First-principles data

Crystal, Case, Functional, Remark, Result
"largely disordered Tl3Sr/amorphous Al2O3, with 2 interfacial O atoms per nm²", -, r²SCAN, a learned potential made the glass; this method failed its lab check, effective work function (EWF) 3.998 eV
amorphous Ca2Ga2O5 on a Si substrate, -, r²SCAN with hybrid band edges, a learned potential made the glass; this method failed its lab check, conduction band offset (Ca2Ga2O5 relative to Si) 0.701 eV; valence band offset (barrier for holes) 3.503 eV
P63/mmc Zr2InN(0001) on P-4m2 InGaAs2(112) [zincblende (110)], -, r²SCAN+rVV10, -, closest atomic contact across the interface 2.63 Å; potential step due to the interface dipole 0.45 eV
PdCoO2(0001) contact to BeO(11-20), -, r²SCAN+rVV10 with HSE06 band edges, this method failed a lab check: a barrier's change between two metals on one substrate, n-SBH 5.13 eV; p-SBH 4.46 eV
1L-W0.5Mo0.5S2/1L-PtS2, -, r²SCAN+rVV10 with HSE06 band edges, this method failed a lab check: barrier for holes, VBO (PtS2 − W0.5Mo0.5S2) -0.832 eV
Im-3m Nb(100) on Aea2 Si2CN4(100), -, r²SCAN+rVV10 with HSE06 band edges, this method failed a lab check: a barrier's change between two metals on one substrate, n-SBH 2.87 eV; p-SBH 2.89 eV
C2/c Bi2Se3O10(100) on P42/nmc HfO2(100), -, r²SCAN+rVV10, -, work of separation 0.99 J/m2; closest atomic contact across the interface 1.79 Å; potential step due to the interface dipole 1.97 eV
amorphous Hf0.6Sc0.4O1.8 on a 1L-WSe2 substrate, -, r²SCAN, a learned potential made the glass; this method failed its lab check, mass density of the insulator 7.008 g/cm^3; insulator's high-frequency relative permittivity ε_∞ 4.088
Fd-3m MgAl2O4(100) on P4/mmm TiAl(110), -, r²SCAN+rVV10, this method missed its lab check, out-of-plane static permittivity of the film's bulk crystal 7.88; optical dielectric constant of the film's bulk crystal along the film normal 2.94
Ag2GeS3(100)/HfGeO4(112) heterojunction, -, r²SCAN+rVV10 with HSE06 band edges, -, VBO (Ag2GeS3 − HfGeO4) 2.07 eV; CBO (Ag2GeS3 − HfGeO4) -2.55 eV
Cmcm FeAl6(100) on Pnma YF3(010), -, r²SCAN+rVV10, this method failed a lab check: work of separation, work of separation 0.48 J/m2
R-3 ZnTiO3(0001) on R-3m Bi2GeTe4(0001), -, r²SCAN+rVV10 with HSE06 band edges, -, VBO (ZnTiO3 − Bi2GeTe4) -1.44 eV
GaN(0001)/ScB2 interface, -, r²SCAN, -, interfacial energy σ -0.22 J/m2
InSe(0001) (P6_3/mmc)/Sc2Te3(001) heterojunction, -, r²SCAN+rVV10 with HSE06 band edges, -, VBO (InSe − Sc2Te3) -1.26 eV; CBO (InSe − Sc2Te3) -0.47 eV
BeTe(001)/TiAl interface, -, r²SCAN with HSE06 band edges, this method failed a lab check: a barrier's change between two contacts on one III–V crystal; this method failed a lab check: a barrier's change between two nitrides or other such compounds on Si or Ge, n-SBH 1.55 eV; p-SBH 0.86 eV
P63mc GaN(10-10) on I-42d MgGeAs2(100), -, r²SCAN+rVV10, -, work of separation 1.59 J/m2; closest atomic contact across the interface 1.98 Å; potential step due to the interface dipole 0.68 eV
N_Si at the A-type NiSi2/Si(111) interface, 1.95×10¹⁴ cm⁻², r²SCAN, another sort of site lies lower; an idealized interface; this method failed its lab check, "interstitial energy in the silicon interior with respect to the main interface site 0.49 eV; relative energy when substituting for Si in the bulk-like region of Si (main interface site = 0) 0.74 eV; energy change on moving the solute from the main interface site to a substitutional site in the 6th Si atomic layer 0.73 eV; E(Si site, 3rd atomic layer of Si) − E(main interface site) 0.75 eV; energy at the substitutional site in the second Si atomic layer relative to the main interface site 0.00 eV; relative energy when substituting for Si in the first Si atomic layer (main interface site = 0) 0.72 eV"
tetragonal ZrO2(001) on a ScF3(100) substrate, -, r²SCAN+rVV10, -, work of separation 1.47 J/m2; closest atomic contact across the interface 2.08 Å; potential step due to the interface dipole -1.35 eV
crystalline NbTiN2/amorphous ZrO2, -, r²SCAN, a learned potential made the glass; this method failed its lab check, effective work function (EWF) 3.771 eV
Co3Cd/amorphous ZrO2, -, r²SCAN, a learned potential made the glass, vacuum work function of the separated metal slab 3.992 eV; work of adhesion W_ad for rigid separation 0.975 J/m2
NiGe(001) on a HoN(100) substrate, -, r²SCAN+rVV10, -, closest atomic contact across the interface 1.97 Å; potential step due to the interface dipole 1.88 eV
Si(110)/Ca5Si3 interface, -, r²SCAN, -, interfacial energy σ 0.57 J/m2
RbAu(110)/LaBO3(011) heterojunction, -, r²SCAN+rVV10 with HSE06 band edges, -, VBO (RbAu − LaBO3) 3.48 eV; CBO (RbAu − LaBO3) -3.07 eV
Fm-3m TiC(100) on Pbam PbZrO3(001), -, r²SCAN+rVV10, this method failed a lab check: work of separation, work of separation 2.26 J/m2